DFT results

HSE06+D3(BJ) predicts that near-interface H interstitial in the h-BN/ML WSe2 heterostructure (3.3 Å into the h-BN from interface 2, bonded to 1 N at charge +1, bonded to 2 B at charge -1) (remark: one site in one model; a metastable level; includes a wider rearrangement of the stack; not converged with the cell's size; this method missed its lab check) has an energy separation from the monolayer WSe2 VBM up to the (0/-1) transition level of 0.64 eV, an ε(0/-1) below the CBM of monolayer WSe2 of 1.11 eV, a transition level above valence band of h-BN (0/-1) of 2.15 eV and a transition level below conduction band of h-BN (0/-1) of 3.38 eV.